Simulation summary

amorphous Si30.1Al11.1O22.3N36.4 was studied in r2SCAN+rVV10 (remark: a learned potential made the glass), where its clamped-ion relative permittivity equals 3.47 and its static dielectric constant (electronic + ionic) equals 7.93.